La2Fe2In (P4/mbm) was studied in r²SCAN, where its formation energy equals 0.0 eV per atom.
Within r²SCAN, Sr2InGa3 (Cm) is found to have a formation energy of -0.5 eV per atom.